DFT results

* NW, (11-20)-cut slab, about 7 Å thick, with chromium in place of the outermost tungsten: revPBE calculated electronic band gap 0.00 eV
* AsGaInN in #156: PET-MAD-S 1.6 (machine-learned potential) Hill shear modulus 45.02 GPa, E_VRH 115.8 GPa, elastic stiffness constant C11 158.1 GPa, elastic stiffness constant C12 59.03 GPa, elastic stiffness constant C13 48.26 GPa, elastic stiffness constant C33 185.8 GPa